Calculations on CdMgSeS (space group #156) with r²SCAN and r²SCAN+rVV10 yield a refractive indices for light polarised (across c) of 2.216 and a refractive indices for light polarised (along c) of 2.203.
Calculations on Hf2As2O12S (space group #9) with r2SCAN yield a refractive indices for light polarised (at θ = 16° from z and φ = 0° from x) of 1.650, a refractive indices for light polarised (along b) of 1.677 and a refractive indices for light polarised (at θ = 74° from z and φ = 180° from x) of 1.677.
With r²SCAN and r²SCAN+rVV10, we obtain for In2Mg3Se6 (space group #146) a refractive indices for light polarised (across c) of 2.310 and a refractive indices for light polarised (along c) of 2.302.
With r²SCAN and r²SCAN+rVV10, we obtain for SrCaMgSbAs (space group Cmc21) a refractive indices for light polarised (along a) of 2.907, a refractive indices for light polarised (along b) of 2.898 and a refractive indices for light polarised (along c) of 2.850.
Calculations on MoW2Se6 (space group #156) with r²SCAN and r²SCAN+rVV10 yield a refractive indices for light polarised (across c) of 3.803 and a refractive indices for light polarised (along c) of 2.366.
With r2SCAN, we obtain for ScYSi4CN6 (space group #186) a refractive indices for light polarised (across c) of 2.395 and a refractive indices for light polarised (along c) of 2.324.
With r2SCAN, we obtain for Na3POS3 (space group #36) a refractive indices for light polarised (along a) of 1.874, a refractive indices for light polarised (along b) of 1.858 and a refractive indices for light polarised (along c) of 1.710.
With r2SCAN, we obtain for Ag2BaSiSeS3 (space group #1) a refractive indices for light polarised (at θ = 85° from z and φ = −137° from x) of 2.315, a refractive indices for light polarised (at θ = 50° from z and φ = 129° from x) of 2.428 and a refractive indices for light polarised (at θ = 41° from z and φ = −40° from x) of 2.486.
Calculations on Pb3ZrTi2O9 (space group Cm) with r2SCAN yield a refractive indices for light polarised (at θ = 76° from z and φ = 0° from x) of 2.395, a refractive indices for light polarised (at θ = 14° from z and φ = 180° from x) of 2.464 and a refractive indices for light polarised (along b) of 2.465.
With r²SCAN and r²SCAN+rVV10, we obtain for YBiTe3 (space group R3m) a refractive indices for light polarised (across c) of 3.799 and a refractive indices for light polarised (along c) of 3.280.
With r2SCAN, we obtain for Cd4MgS5 (space group #160) a refractive indices for light polarised (across c) of 2.258 and a refractive indices for light polarised (along c) of 2.245.
With r²SCAN and r²SCAN+rVV10, we obtain for GeSe2 (space group #43) a refractive indices for light polarised (along a) of 2.524, a refractive indices for light polarised (along b) of 2.539 and a refractive indices for light polarised (along c) of 2.346. Experiment gives GeSe2 (phase not stated) a refractive index of 3.32 (at 589 nm, greatest principal value) and a refractive index of 2.65 (at 589 nm, least principal value).
Calculations on MgHgSe2 (space group Cm) with r²SCAN and r²SCAN+rVV10 yield a refractive indices for light polarised (at θ = 31° from z and φ = 0° from x) of 2.539, a refractive indices for light polarised (at θ = 59° from z and φ = 180° from x) of 2.558 and a refractive indices for light polarised (along b) of 2.642.
Calculations on Zn2SiSe4 (space group #121) with r2SCAN yield a refractive indices for light polarised (across c) of 2.466 and a refractive indices for light polarised (along c) of 2.497.
With r2SCAN, we obtain for BiAlTeO6 (space group P312) a refractive indices for light polarised (across c) of 2.092 and a refractive indices for light polarised (along c) of 2.130.
With r2SCAN, we obtain for InZnF4 (space group #1) a refractive indices for light polarised (at θ = 26° from z and φ = −57° from x) of 1.701, a refractive indices for light polarised (at θ = 65° from z and φ = 144° from x) of 1.743 and a refractive indices for light polarised (at θ = 82° from z and φ = 50° from x) of 1.905.
Calculations on Al2TeS2 (space group I41md) with r2SCAN yield a refractive indices for light polarised (across c) of 2.298 and a refractive indices for light polarised (along c) of 2.247.
Calculations on InS (space group #187) with r2SCAN yield a refractive indices for light polarised (across c) of 2.541 and a refractive indices for light polarised (along c) of 2.415.
Calculations on AlSiP (space group #160) with r2SCAN yield a refractive indices for light polarised (across c) of 2.989 and a refractive indices for light polarised (along c) of 3.042.
Calculations on SrPbSiO4 (space group P212121) with r2SCAN yield a refractive indices for light polarised (along a) of 1.952, a refractive indices for light polarised (along b) of 1.953 and a refractive indices for light polarised (along c) of 1.987.
With r2SCAN, we obtain for Lu2(CN2)3 (space group R32) a refractive indices for light polarised (across c) of 1.694 and a refractive indices for light polarised (along c) of 2.282.
With r2SCAN, we obtain for WPdSrO6 (space group #149) a refractive indices for light polarised (across c) of 2.472 and a refractive indices for light polarised (along c) of 1.815.
Calculations on La3AsO6 (space group Cmc21) with r2SCAN yield a refractive indices for light polarised (along a) of 2.022, a refractive indices for light polarised (along b) of 2.018 and a refractive indices for light polarised (along c) of 1.979.
Calculations on Ag2MgSiSe3S (space group Cm) with r2SCAN yield a refractive indices for light polarised (at θ = 84° from z and φ = 180° from x) of 2.383, a refractive indices for light polarised (along b) of 2.411 and a refractive indices for light polarised (at θ = 6° from z and φ = 0° from x) of 2.540.